{"formula": "GaN", "sg": "P63/mmc", "xc": "PBE+D3(BJ)", "total energy per atom referenced to the wurtzite (B4) structure [meV atom⁻¹]": 481.3}
{"formula": "CdTe", "xc": "RPBE+D3", "remark": "doubtful: it includes the strain energy of another functional's geometry", "total energy per atom referenced to the wurtzite (B4) structure [meV atom⁻¹]": 0.52}
{"formula": "AlN", "sg": "F-43m", "xc": "PBE", "remark": "doubtful: it includes the strain energy of another functional's geometry", "total energy per atom referenced to the wurtzite (B4) structure [meV atom⁻¹]": 21.44}
{"formula": "body-centered tetragonal ZnO", "xc": "r2SCAN", "remark": "doubtful: it includes the strain energy of another functional's geometry", "total energy per atom referenced to the wurtzite (B4) structure [meV atom⁻¹]": 33.05}
{"formula": "BeSe", "sg": "P42/mnm", "xc": "LDA (VWN)", "remark": "doubtful: it includes the strain energy of another functional's geometry", "total energy per atom referenced to the wurtzite (B4) structure [meV atom⁻¹]": 63.09}
{"formula": "nantokite (CuCl)", "case": "sphalerite-type input structure", "xc": "r2SCAN", "remark": "doubtful: it includes the strain energy of another functional's geometry", "total energy per atom referenced to the wurtzite (B4) structure [meV atom⁻¹]": -0.90}
{"formula": "zinc blende NbN", "xc": "SevenNet-0 (machine-learned potential)", "total energy per atom referenced to the wurtzite (B4) structure [meV atom⁻¹]": 45.45}
{"formula": "CuI", "sg": "P3m1", "xc": "PBE+D3(BJ)", "total energy per atom referenced to the wurtzite (B4) structure [meV atom⁻¹]": -18.29}
{"formula": "zinc blende BP", "xc": "GFN1-xTB (tight binding)", "total energy per atom referenced to the wurtzite (B4) structure [meV atom⁻¹]": -18.67}
{"formula": "zinc-blende AlP", "sg": "F-43m", "xc": "LDA (VWN)", "remark": "doubtful: it includes the strain energy of another functional's geometry", "total energy per atom referenced to the wurtzite (B4) structure [meV atom⁻¹]": -3.72}
{"formula": "InN", "sg": "P-6m2", "xc": "GFN1-xTB (tight binding)", "total energy per atom referenced to the wurtzite (B4) structure [meV atom⁻¹]": 387.7}
{"formula": "WN", "sg": "Fm-3m", "xc": "SCAN", "remark": "doubtful: it includes the strain energy of another functional's geometry", "total energy per atom referenced to the wurtzite (B4) structure [meV atom⁻¹]": 476.2}
{"formula": "GaSb", "xc": "LDA", "total energy per atom referenced to the wurtzite (B4) structure [meV atom⁻¹]": -11.69}
{"formula": "GaP", "sg": "R-3m", "xc": "r2SCAN", "remark": "doubtful: it includes the strain energy of another functional's geometry", "total energy per atom referenced to the wurtzite (B4) structure [meV atom⁻¹]": 140.4}
{"formula": "zinc-blende CdS", "sg": "F-43m", "xc": "r2SCAN", "total energy per atom referenced to the wurtzite (B4) structure [meV atom⁻¹]": 2.69}
{"formula": "SiC", "sg": "P3m1", "xc": "PBEsol", "remark": "doubtful: it includes the strain energy of another functional's geometry", "total energy per atom referenced to the wurtzite (B4) structure [meV atom⁻¹]": -2.13}